Simulation summary

crystal & symmetry & system & theory & remark & result \\
\hline
BePb3S2Te2 & R3m & - & HSE06 & - & calculated minimum direct band gap 1.256 eV \\
In2 S2 Sc1 Te2 & Cm & - & r2SCAN & - & E_form -0.9 eV per atom \\
Rh2IrAl3 & P4/mmm & - & PET-OMAD-S (machine-learned potential) & - & Voigt–Reuss–Hill shear modulus 104.5 GPa; E_VRH 267.5 GPa; elastic constant C11 319.2 GPa; elastic constant C12 144.0 GPa; elastic constant C13 145.1 GPa; elastic constant C33 313.1 GPa \\
F1 Na2 O2 Rh1 & P-3m1 & - & r2SCAN & - & volume 11 A^3/atom \\
B2 P1 Sb1 & R3m & +2% uniaxial deformation along [11-20] & optB88-vdW & - & volume 15 A^3/atom \\
LiSbS & C2/m & at 3 GPa & PBEsol & - & N(E) within ~0.2 eV of EF 0.124 states/eV per atom \\
B1 Co1 & Pnma & - & LDA & - & N(E) within ~0.2 eV of EF 0.188 states/eV per atom \\
Cr1 F6 Ni1 & R-3 & - & r²SCAN+SOC & - & largest on-site spin moment 1.938 μ_B; maximum absolute m_orb over all atomic sites 0.089 μ_B \\
IrPt2Sn & P4/mmm & - & r2SCAN & - & volume 16 A^3/atom \\
Ba3ZrSn2O9 & P-3m1 & - & PBEsol & - & elastic constant C33 277.1 GPa; elastic constant C44 99.09 GPa; ν_VRH 0.246; vL (polycrystal) 6.412 km/s; vt (polycrystal) 3.723 km/s; ΘD (elastic) 508.0 K \\
As2 Si1 Sr1 & I-42d & - & LDA & doubtful: it includes the strain energy of another functional's geometry & E_form -0.6 eV per atom \\
Mg1 Se4 W1 & P2/c & - & r2SCAN & - & lowest q = 0 optical phonon frequency ν_opt (minus sign if imaginary) 37.08 cm⁻¹ \\
Cd1 Mg1 O3 Zn1 & P3m1 & uniaxially strained by +1.5% along [1-100], zero transverse strain & HSE06 & - & calculated energy band gap 2.0 eV \\
S2 Sn1 Te2 Zr1 & P3m1 & -1.5% uniaxial deformation along [11-20] & LDA & - & volume 26 A^3/atom \\
Li2 Se2 Sr1 & P-3m1 & - & r²SCAN+rVV10 & - & volume 23 A^3/atom \\
Al2SeS & R3m & - & LDA & - & volume 19 A^3/atom \\
Mg1 O4 S1 & I-4 & +0.5% uniaxial deformation along [001] & PBEsol & - & lowest q = 0 optical phonon frequency ν_opt (minus sign if imaginary) 81.18 cm⁻¹ \\
Y2ScGaN & P4/mmm & - & PBEsol & without LO-TO splitting & top zone-centre optical mode 472 cm⁻¹ \\
SrCaNi2Si2 & P4mm & - & OFR2 & - & calculated energy band gap 0.0 eV \\
Al4SeS3 & Cm & - & r²SCAN+D3(BJ) & - & crystallographic density Dx 2.598 g/cc; mean nearest-neighbor separation 2.328 angstrom; length of lattice vector a 16.13 angstrom; unit-cell parameter b 3.616 angstrom; unit-cell parameter c 6.257 angstrom; interaxial angle β in the conventional cell 97.38 degrees \\
Au1 Be1 O4 V1 & I-4 & - & LDA & without LO-TO splitting & top zone-centre optical mode 864 cm⁻¹ \\
Nb1 Ru2 Ta5 & I4/mmm & - & r2SCAN & - & E_form -0.3 eV per atom \\
Au3 Cu1 & Pm-3m & shear strain of +3.6% between the [110] and [001] directions & MS2 & - & E(ε) − E(0) 1.936 meV/atom; stress in shear 1.657 GPa \\
BaSrLa2I10 & C2 & - & r²SCAN+D3(BJ) & - & average ε∞ 4.697; direction-averaged n(0) 2.167 \\